Computed values

| crystal | space group | case | method | result |
|---|---|---|---|---|
| Pt3Cu | Cmmm | neutral Pt vacancy (next to 4 Cu and 8 Pt), 32-atom cell | hybrid DFT (HSE06) | DOS within ~0.4 eV of E_F 0.618 states/eV per atom |
| ZnCu6Pt | P4/mmm | neutral copper vacancy (site 1 of 2), 32-atom simulation cell | DFT (PBEsol) | DOS within ~0.4 eV of E_F 0.293 states/eV per atom |
| Hf3TiN4 | C2/m | - | WC | DOS within ~0.4 eV of E_F 0.356 states/eV per atom |
| Ni2Zr2P3 | P-1 | - | rVV10 | DOS within ~0.4 eV of E_F 0.459 states/eV per atom |
| FeSi-type AlPt | - | - | HSE03 | DOS within ~0.4 eV of E_F 0.207 states/eV per atom |
| Al2Co | P4/mmm | neutral cobalt self-interstitial, 24-atom simulation cell | WC | DOS within ~0.4 eV of E_F 0.453 states/eV per atom |
| Pd5CuSe8 | I-4m2 | neutral Pd vacancy (4-fold site), 28-atom cell | BEEF-vdW | DOS within ~0.4 eV of E_F 0.504 states/eV per atom |
| MoRh2 | Cmcm | neutral Mo-on-Rh antisite (next to 4 Mo and 8 Rh), 36-atom cell | DFT (PBEsol) | DOS within ~0.4 eV of E_F 0.783 states/eV per atom |
| AlFe3Y2 | R-3m | neutral oxygen interstitial defect, 24-atom simulation cell | HSE12 | DOS within ~0.4 eV of E_F 0.367 states/eV per atom; spin polarisation near the Fermi level 4.14 %; total magnetization of the cell 30.17 Bohr magnetons; largest on-site spin moment 3.199 Bohr magnetons |
| SnCuZr | P63mc | neutral zirconium vacancy, 36-atom simulation cell | vdW-DF3-opt2 | DOS within ~0.4 eV of E_F 0.404 states/eV per atom |
| ordered In3Se1.5S2.5 | R3m | phosphorus dopant on a sulfur site (site 1 of 3), 1-in-10 replacement | hybrid DFT (HSE06) | DOS within ~0.4 eV of E_F 0.127 states/eV per atom |
| Nb3HfCa4N8 | R-3m | - | vdW-DF3-opt1 | DOS within ~0.4 eV of E_F 0.301 states/eV per atom |